DFT results

LiCr$_2$VO$_6$ [R3] by r2SCAN+U → effective mass of conduction electrons within the a–b plane 21 m0, electron effective mass along [001] 6.0 m0
LiCoFeO$_4$ [Imma] by r2SCAN+U → electron effective mass along the b axis 0.97 m0, a-axis electron effective mass 1.5 m0, electron effective mass along [001] 2.0 m0
As$_2$Se$_3$ [R-3m] by r2SCAN+rVV10 → effective mass of conduction electrons within the a–b plane 0.12 m0, electron effective mass along [001] 0.52 m0; vs expt.: As2Se3 (phase not stated): electron mass 0.36 m_e
CaY$_2$Se$_4$ [P2/m] by r2SCAN+rVV10 → electron effective mass along the b axis 0.29 m0, effective mass of electrons in the [101] direction 0.33 m0, effective mass of electrons in the [10−1] direction 2.9 m0
UY3K4Se8 [R-3m] by r2SCAN+rVV10 → effective mass of conduction electrons within the a–b plane 0.45 m0, electron effective mass along [001] 0.79 m0
VSb$_3$(PO$_4$)$_6$ [P1] by r2SCAN+U → electron effective mass m$_e$* at 2° from the (001) normal 0.69 m0, electron effective mass m$_e$* at 5° to [1−10] 0.80 m0, electron effective mass m$_e$* at 5° to [110] 0.84 m0
Rb$_3$Ca$_2$RhO$_6$ [C2/m] by r2SCAN → electron effective mass m$_e$* at 13° to [101] 3.6 m0, electron effective mass along the b axis 4.0 m0, electron effective mass m$_e$* at 6° to [10−1] 7.4 m0
V$_2$O$_3$F$_3$ [Cm] by r2SCAN+U+rVV10 → electron effective mass at 19° from the a axis 0.88 m0, electron effective mass m$_e$* at 19° from the (001) normal 2.1 m0
Mn$_2$VO$_6$ [P4$_2$/mnm] by r2SCAN+U → effective mass of conduction electrons within the a–b plane 0.96 m0, electron effective mass along [001] 2.2 m0
C$_{10}$H$_{10}$CuN$_6$O$_6$ [P-1] by r2SCAN+rVV10 → electron effective mass m$_e$* at 2° to [01−1] 15 m0
C$_3$H$_5$N [Pnma] by r2SCAN+rVV10 → electron effective mass along [001] 0.63 m0, a-axis electron effective mass 1.2 m0, electron effective mass along the b axis 1.3 m0
Ba$_4$Te$_3$S [P2/c] by r2SCAN+rVV10 → electron effective mass m$_e$* at 4° to [101] 0.39 m0, electron effective mass along the b axis 0.40 m0, electron effective mass m$_e$* at 4° to [10−1] 0.43 m0
C$_4$H$_{10}$CuN$_{12}$ [P2$_1$/c] by r2SCAN+rVV10 → electron effective mass m$_e$* at 21° to [101] 8.6 m0, electron effective mass along the b axis 17 m0
RbAg$_2$PS$_4$ [I-42m] by r2SCAN → effective mass of conduction electrons within the a–b plane 0.25 m0, electron effective mass along [001] 0.33 m0
Co$_3$TeO$_6$ [R3] by r2SCAN+U → effective mass of conduction electrons within the a–b plane 0.41 m0, electron effective mass along [001] 0.45 m0
RbNaCdTe2 [I-4m2] by r2SCAN+rVV10 → effective mass of conduction electrons within the a–b plane 0.21 m0, electron effective mass along [001] 0.17 m0
alpha-Cr$_2$O$_3$ by r2SCAN+U → effective mass of conduction electrons within the a–b plane 2.8 m0, electron effective mass along [001] 3.1 m0
MgZrCl6 [P-31c] by r2SCAN+rVV10 → effective mass of conduction electrons within the a–b plane 8.2 m0, electron effective mass along [001] 21 m0
MgInAlTe4 [I-4] by r2SCAN+rVV10 → effective mass of conduction electrons within the a–b plane 0.44 m0, electron effective mass along [001] 0.54 m0
Cd$_2$CoBr$_6$ [P-31m] by r2SCAN+U+rVV10 → effective mass of conduction electrons within the a–b plane 1.7 m0
Cu2CdGeSe2S2 [Fmm2] by r2SCAN → electron effective mass along [001] 0.11 m0, electron effective mass along the b axis 0.12 m0, a-axis electron effective mass 0.13 m0
larnite (Ca$_2$SiO$_4$) by r2SCAN → electron effective mass m$_e$* at 15° from the (001) normal 0.50 m0, electron effective mass at 15° from the a axis 0.55 m0, electron effective mass along the b axis 0.56 m0
K$_2$MgZr$_2$S$_6$ [C2/m] by r2SCAN+rVV10 → electron effective mass along the b axis 0.64 m0, electron effective mass at 8° from the a axis 0.82 m0, electron effective mass m$_e$* at 8° from the (001) normal 2.2 m0
Y$_3$(BO$_3$)S$_3$ [P-1] by r2SCAN → electron effective mass m$_e$* at 2° to [1−10] 0.42 m0, m$_e$* at 25° from the (100) plane normal 0.44 m0, conduction-band effective mass normal to the (001) plane 26 m0
Cs2KNbTe4 [I-42m] by r2SCAN+rVV10 → effective mass of conduction electrons within the a–b plane 0.82 m0, electron effective mass along [001] 1.1 m0
InV3O9 [C2/c] by r2SCAN → effective mass m$_n$* for electrons 9° away from the c axis 3.0 m0, m$_e$* at 9° from the (100) plane normal 4.7 m0, electron effective mass along the b axis 5.7 m0
Cu$_{10}$Hg$_3$Zn$_2$Sn$_5$S$_{20}$ [C2] by r2SCAN → m$_e$* at 28° from the (100) plane normal 0.061 m0, electron effective mass along the b axis 0.075 m0, electron effective mass m$_e$* at 2° to [10−1] 0.078 m0
C10H16Ga2 [P21/c] by r2SCAN+rVV10 → a-axis electron effective mass 0.67 m0, electron effective mass along the b axis 2.5 m0, conduction-band effective mass normal to the (001) plane 8.0 m0
SrPbSiS$_4$ [P2$_1$/m] by r2SCAN+rVV10 → electron effective mass along the b axis 0.51 m0, electron effective mass m$_e$* at 7° to [101] 1.1 m0, electron effective mass at 20° from the a axis 2.2 m0
SrNi(CN)$_4$·5H$_2$O [C2/m] by r2SCAN+rVV10 → effective mass m$_n$* for electrons 3° away from the c axis 0.45 m0, m$_e$* at 3° from the (100) plane normal 1.3 m0
K$_2$HfBr$_6$ [P2$_1$/c] by r2SCAN+rVV10 → electron effective mass m$_e$* at 2° from the (001) normal 2.6 m0, electron effective mass along the b axis 3.4 m0, electron effective mass at 2° from the a axis 3.7 m0
Na$_3$Ce$_2$(CO$_3$)$_4$F [P6$_3$/mmc] by r2SCAN+U → effective mass of conduction electrons within the a–b plane 40 m0